Computed values

With PBEsol, we obtain for the lanthanum yttrium palladium oxide LaYPd2O5 (Pm) a static dielectric constant of 19.
With PBEsol, we obtain for the calcium tin telluride Ca2SnTe3 (Immm) a lattice constant a of 4.460 Å, a lattice constant b of 6.306 Å, a lattice constant c of 13.45 Å, a density of 5.107 g/cm³ and a mean distance to the nearest neighbour of 3.153 Å.
With r2SCAN, we obtain for Li2ScBS4 (I-4) (on the lattice of Li2AlBS4) (remark: without LO-TO splitting) a highest zone-center phonon frequency of 631 cm-1.
Calculations on K3RbGe2As4 (Cm) (+1% uniaxial strain along [100]) with HSE06 yield a calculated smallest direct gap of 1.808 eV.